{"formula": "CrIr3La2P4", "sg": "P-4m2, no. 115", "xc": "r²SCAN", "volume scaling exponent of the magnetic moment": 1.20, "K [GPa]": 156}
{"formula": "B6Cr2V", "sg": "P6/mmm, no. 191", "xc": "r²SCAN", "volume scaling exponent of the magnetic moment": 1.90, "K [GPa]": 244}
{"formula": "Co2Ir", "sg": "Cm, no. 8", "xc": "r²SCAN", "volume scaling exponent of the magnetic moment": 0.73, "K [GPa]": 260}
{"formula": "MnS3Y", "sg": "Pnma, no. 62", "xc": "r²SCAN", "volume scaling exponent of the magnetic moment": 0.30, "K [GPa]": 83.2}
{"formula": "Mn12P7Th2", "sg": "P-6, no. 174", "xc": "r²SCAN", "volume scaling exponent of the magnetic moment": 1.28, "K [GPa]": 95.1}
{"formula": "Sr3MnFeO7", "sg": "I4mm", "xc": "r2SCAN+U", "volume scaling exponent of the magnetic moment": 0.32, "K [GPa]": 144}
{"formula": "Cu2MnNi9", "sg": "P4/mmm, no. 123", "xc": "r²SCAN", "volume scaling exponent of the magnetic moment": 0.81, "K [GPa]": 198}
{"formula": "F5Sr2", "sg": "Ibam, no. 72", "xc": "r²SCAN", "volume scaling exponent of the magnetic moment": 0.06, "K [GPa]": 73.0}
{"formula": "L12 CrPt3", "xc": "r²SCAN", "volume scaling exponent of the magnetic moment": 0.71, "K [GPa]": 236}
{"formula": "MnTa8", "sg": "I4/mmm, no. 139", "xc": "r²SCAN", "volume scaling exponent of the magnetic moment": 3.34, "K [GPa]": 165}
{"formula": "Co4InTi3", "sg": "R-3m, no. 166", "xc": "r²SCAN", "volume scaling exponent of the magnetic moment": 2.00, "K [GPa]": 160}
{"formula": "Mn8Sc3Ta", "sg": "P1, no. 1", "xc": "r²SCAN", "volume scaling exponent of the magnetic moment": 1.33, "K [GPa]": 72.9}